gas-phase dissociative electron attachment e⁻ + HMe-amd → CH3NCCH3 + NHMe⁻, parent molecule: N,N'-dimethylacetamidine by ωB97M-V//ωB97X-D3(BJ) (remark: not checked against measurements) → thermochemical threshold at 0 K 3.52 eV
Ru$_{2}$YP$_{2}$ (space group I4/mmm), r2SCAN-relaxed structure by LAK → average Fermi velocity 6.22 ×10⁵ m/s
amorphous InGaZnO4, O atom (bonded to 3 In and 1 Zn; 2.80 Å from the defect) at an O vacancy (charge +2; the missing O was bonded to 3 In and 1 Ga; nearest metals In at 2.2 Å, Ga at 2.4 Å, In at 2.4 Å, In at 2.6 Å and Ga at 3.4 Å) by DFT-r2SCAN (remark: not checked against measurements; a learned potential made the glass; without the cell's charged background, about 0.2 eV higher per unit of positive charge; with the core hole its sign may differ) → initial-state contribution to the O 1s binding energy shift from the average over O atoms in the defect-free film -0.02 eV, initial-state chemical shift of the O 1s XPS binding energy from the same atom's defect-free value 0.49 eV
gaseous CFI, name: fluoroiodomethylene by binary-encounter-Bethe (BEB) theory on Hartree-Fock orbitals with an ωB97M-V threshold (remark: not checked against measurements) → total electron ionization cross section at 70 eV 7.52 Å², total electron ionization cross section at 100 eV 7.20 Å², total electron ionization cross section at 200 eV 5.63 Å², total electron ionization cross section at 500 eV 3.30 Å², total electron ionization cross section at 1000 eV 2.00 Å²
reaction in which HF, acting with the H$_{3}$O⁺ cation, splits the Sn–O bond of Sn(OH)$_{3}$–OSi(OH)$_{3}$ (a cluster model of tin silicate) in water, pathway with the new ligand coordinating to the metal first, 3 additional explicit waters, preformed etchant complex at 1 mol/L by LC-ωPBE-D3(BJ)/SMD//B3LYP-D4 (remark: this method missed its lab check; includes the metal's uptake of water; the metal may hold too few waters; forms with a further bridge, which can be much lower, were left out) → complexation free energy at 25 °C (reactant complex minus separated reactants) -56.1 kJ/mol, Gibbs energy of activation Δ‡G for TS1 measured from the isolated reactants (formation of the Sn-F bond, 25 °C) -10.3 kJ/mol, relative free energy ΔG of IM1 at 25 °C (bond still intact, new ligand other than water at the metal centre, separated reactants taken as zero) -88.8 kJ/mol, G(INT2) − G(separated reactants) at 25 °C (bond intact, new non-aqua ligand on the metal) -56.2 kJ/mol, Gibbs energy ΔG of the Sn–O bond-breaking transition state TS3 at 25 °C referenced to infinitely separated reactants -18.8 kJ/mol, ΔG(separated reactants → product complex) at 25 °C -59.5 kJ/mol
hydroxylated (-111) surface of monoclinic ZrO$_{2}$, with 4.5 bridging OH groups per nm², reaction C4H9S* → C4H8 + S* + H* at a full inhibitor layer of butanethiol (bound by BuSH + OH* → C4H9S* + H2O; 3.0 per nm²), 1.33 nm² surface unit cell by transition-state theory on ωB97M-V//r2SCAN+rVV10 (remark: r2SCAN+rVV10 missed its lab check on layers' densities and losses; with estimated vibrations) → decadic logarithm of the rate constant for the forward step in s⁻¹ at 250 °C -10.0
rearranged form of bare monoclinic HfO2(001), after replacing 8.5 O per nm² by 2 F each, reaction O(surface) + F2(g) → 2 F(surface) + 1/2 O2(g), 1.05 nm² cell by RPBE//r2SCAN+rVV10 (remark: not checked against measurements; a rebuilt layer, which a real surface needn't reach) → average ΔE of reaction over the coverage range from zero to the present coverage -4.52 eV
the aqueous equilibrium [Hf(OH)2(H2O)6]²⁺ + H2O2 ⇌ [Hf(HO2)(OH)(H2O)5]²⁺ + 2 H2O, ligand, in any protonation state: peroxide by ωB97M-V/SMD//B3LYP-D4 with 12 explicit outer waters (remark: not checked against measurements, and ωB97M-V/SMD's mean absolute error on binding constants is 1.8 log units) → log_10 K (25 °C) 4.6, ΔG° of reaction at 25 °C -26.3 kJ/mol
RuAl(110) (clean surface), surface Ru atom (bonded to H, 6 Al and 4 Ru; level with the adsorbate-free surface's top heavy atom; one of 2 alike) beside reacted AsH3 (split into AsH (on Al and Ru) and 2 × H (on Ru)), surface concentration Γ = 1.00 nm⁻² by r2SCAN ΔSCF on r2SCAN+rVV10 geometries (remark: its lab check passed, but had no case like this; its calibration, in a metal, may not carry over; other products may be lower) → binding energy E$_{b}$ of the ruthenium 3d5/2 level with respect to the Fermi energy after calibration to one experimental line 278.65 eV
α-cristobalite SiO$_{2}$(101) with 4.9 Q³ silanols/nm², reacted HNEt2 (turned into C4H12N (with H from the slab, with no bond to the surface)), surface concentration Γ = 0.61 nm⁻² by r2SCAN on r2SCAN+rVV10 geometries (remark: other products may be lower) → ΔE$_{vac}$ (adsorbate-covered minus adsorbate-free surface) -0.79 eV
fluorinated β-Ga$_{2}$O$_{3}$(010) with 11.6×10¹⁴ F/cm², ligand transfer F* + AlCl(CH3)2 → Cl* + AlF(CH3)2, which hands Cl to a top Ga atom (originally bonded to 3 F and 2 O; already with 1 Cl in place of as many F), surface unit cell of 1.37 nm² by r2SCAN+rVV10 (remark: the surface is metastable, as it has a lower form) → ZPE correction to the activation energy from the adsorbed state -0.01 eV, zero-point contribution to the energy of the transition state above the separated reactants 0.06 eV, change in zero-point energy on adsorption, before reaction 0.07 eV
2H-MoS2 (space group P63/mmc), Nb on Mo's site, in the growth that favours it most, with chemical potentials relative to the elements of -3.17 eV for Nb and -2.47 eV for Mo by r2SCAN+rVV10 with HSE06 band edges + a hydrogenic model with r2SCAN's band mass (remark: not checked against measurements) → formation energy (charge 0, Fermi level at VBM) 0.16 eV